* orthorhombic Mg2Ag3Sn2 (space group Immm, No. 71): r2SCAN meta-GGA elastic constant (C11) 94.4 GPa, elastic constant (C12) 36.0 GPa, elastic constant (C13) 56.0 GPa, elastic constant (C22) 103 GPa, elastic constant (C23) 61.3 GPa, elastic constant (C33) 78.0 GPa
* orthorhombic Ba3Mg2Sn9 (space group Immm, No. 71), 119Sn Mössbauer spectrum: r2SCAN meta-GGA mean isomer shift against CaSnO3 or SnO2 2.39 mm/s
* La2Ir5P3 (space group Ibam), 193Ir Mössbauer spectrum: r2SCAN meta-GGA mean isomer shift against Ir metal 0.08 mm/s
* monoclinic MnOF (space group C2/m, No. 12): r²SCAN+U electron effective mass 1.60 electron masses
* orthorhombic NaFeCl4 (space group P212121, No. 19): r²SCAN+U+rVV10 electrons per atom (filled shells, Fe 3d) 5.8, band centre from the valence band top (filled shells, Fe 3d) -5.15 eV, electrons per atom (filled shells, Cl 3p) 5.6, band centre from the valence band top (filled shells, Cl 3p) -1.33 eV
* tetragonal Hf4CoRh3 (space group I4/mmm, No. 139): r2SCAN meta-GGA resistivity times mean free path along worst axis 13.9 ×10⁻¹⁶ Ω m²
* hexagonal ScNi3Cu2 (space group P6/mmm, No. 191): r2SCAN meta-GGA wavelength (dip in reflectance) 450 nm, reflectance (dip in reflectance) 49 %
* C15H18O2 (space group P-1): r²SCAN+rVV10 electron density of states mass 4.1 m_e, effective density of conduction states at 300 K 2.1e+20 per cm³, distance to the next conduction band 0.02 eV, hole mass 5.0 m_e, hole density of states mass 5.3 m_e, effective density of valence states at 300 K 3.1e+20 per cm³
* orthorhombic Y2RhSn4 (space group Amm2, No. 38): r2SCAN meta-GGA calculated band gap with spin-orbit coupling 0.00 eV
* monoclinic SnGeS4 (space group C2/m, No. 12): r²SCAN+rVV10 gap slope with pressure 7.0 meV/GPa, calculated gap slope with log volume -0.19 eV, calculated least direct gap slope with log volume 2.94 eV, hydrostatic bulk modulus 26.4 GPa
* tetragonal Ti4VMn5 (space group P4/mmm, No. 123): r2SCAN meta-GGA states at the Fermi level per eV per atom of its element (Ti 3d) 0.56, states at the Fermi level per eV per atom of its element (V 3d) 0.34, states at the Fermi level per eV per atom of its element (Mn 3d) 0.73
* rhombohedral Cs3Ho3US8 (space group R-3m, No. 166): r²SCAN+rVV10 shifted to the HSE06 gap refractive index at 589 nm (across c) 2.18, refractive index at 589 nm (along c) 2.05
* Rb4V3F10 (space group I4/mmm): HSE06 hybrid DFT calculated band gap 3.62 eV
* trigonal AgPbScF6 (space group P-31c, No. 163): r2SCAN meta-GGA electrons per atom (filled shells, Ag 4d) 10, band centre from the valence band top (filled shells, Ag 4d) -0.63 eV, electrons per atom (filled shells, Pb 6s) 1.9, band centre from the valence band top (filled shells, Pb 6s) -5.29 eV, electrons per atom (filled shells, Pb 6p) 0.6, band centre from the valence band top (filled shells, Pb 6p) -4.52 eV
* orthorhombic IrBr2F2 (space group Cmmm, No. 65): r²SCAN+rVV10 nearest neighbours (Ir–F) 1.94 Å, nearest neighbours (Ir–Br) 2.45 Å
* NaTlCaCl4 (space group Imma): r²SCAN+rVV10 electrons per atom (filled shells, Tl 6s) 2.0, band centre from the valence band top (filled shells, Tl 6s) -2.88 eV, electrons per atom (filled shells, Tl 6p) 0.7, electrons per atom (filled shells, Cl 3p) 5.7, band centre from the valence band top (filled shells, Cl 3p) -1.98 eV